## ZnAg₄Sc₅ [P4/mmm, tetragonal], -4.5% [110] uniaxial strain, lateral dimensions fixed
r²SCAN results
⟨dNN⟩: 2.847 angstrom
d_min(Zn–first shell): 2.796 angstrom
first-shell Zn bond distance (max.): 2.884 angstrom

## CuLiSO₄ [I4̄, tetragonal]
MACE-MPA-0 (machine-learned potential) results
lowest q = 0 optical phonon frequency ν_opt (minus sign if imaginary): 84.80 cm-1

## AuHSe [P1̄, triclinic]
vdW-DF-C09 results
remark: without LO-TO splitting
ω_max(Γ): 4022 cm-1

## CaInI3 [Cmcm]
rVV10 results
V/N: 39.4 A^3/atom

## RuSc₆Te₂ [P6̄2m, hexagonal], -2.25% [11̄00] uniaxial strain, lateral dimensions fixed
PBEsol+DMFT results
maximum dynamically screened moment of a d shell in the paramagnetic state: 0.085 Bohr magnetons
max. d-shell μ_inst: 1.475 Bohr magnetons
m*/m_band: 1.010

## FeWV₂ [Fm3̄m, cubic]
HSE results
remark: doubtful
mean Fermi speed: 3.460 10⁵ m/s

## Mo₃V₂Nb₄ [P3̄m1, trigonal]
r²SCAN results
lattice constant a: 4.527 angstrom
lattice parameter c: 8.172 angstrom
crystallographic density Dx: 8.715 g/cc
⟨dNN⟩: 2.679 angstrom
d_min(Nb–first shell): 2.690 angstrom
first-shell Nb bond distance (max.): 2.792 angstrom

## IrLiTlCl₆ [P312, trigonal]
MACE-MPA-0 (machine-learned potential) results
remark: doubtful: it relaxed to a cell whose proportions differ from the given one's by over 8%
V/N: 29.2 A^3/atom

## GaIn₃BN₅ [R3m, rhombohedral]
HSE results
calculated E_gap: 1.08 eV

## BiHfMg [P4/nmm, tetragonal]
LAK results
D(E) averaged from about 0.2 eV below to about 0.2 eV above EF: 0.342 states/eV per atom

## SbTlF₆ [R3̄, rhombohedral]
HSE06+BSE results
binding energy E_bind of the lowest momentum-direct exciton: 2.077 eV
optical gap (lowest bright exciton): 3.951 eV
refractive index at 589 nm including excitonic effects: 1.704

## C₆H₁₆O₁₄ [P1̄, triclinic], pressurized to 0.5 GPa
GLLB-SC results
calculated E_gap: 8.39 eV